Computed values

We ran r2SCAN on an O atom (bonded to 1 In, 1 Ga and 1 Zn; 2.85 Å from the defect) at an O vacancy holding one H (charge +1; as H on metal; the missing O was bonded to 1 In, 1 Ga and 1 Zn; nearest metals Zn at 1.9 Å, Ga at 2.0 Å, In at 2.2 Å, Ga at 2.6 Å and Ga at 2.9 Å) in amorphous InGaZnO4 (remark: not checked against measurements; a learned potential made the glass; without the cell's charged background, about 0.2 eV higher per unit of positive charge; with the core hole its sign may differ) and found that its O 1s XPS binding energy shift (initial-state approximation) referenced to the mean of all O sites in the defect-free film is -0.04 eV and its ΔEB(O 1s, initial state) with respect to the same site in the defect-free cell is 0.05 eV.